Computed values

crystal	symmetry	case	theory	remark	substitution energy [eV]
K2H2MnOF5	P21/m, monoclinic	P at the O position, 1 in 4	DFT-r2SCAN	not the ground state	4.94